Simulation summary

We ran r2SCAN+U on NaMn2Pd4O12 (P2/m) and found that its computed bandgap energy is 0.8 eV. When NaCuS (No. 194) is calculated with HSE06, the computed bandgap energy is 1.5 eV. When RbKSi2 (C2/c) (no spin) is calculated with r²SCAN, the computed bandgap energy is 1.6 eV. We ran HSE06 on Hf3Sn2Se8 (No. 166) and found that its computed bandgap energy is 0.7 eV.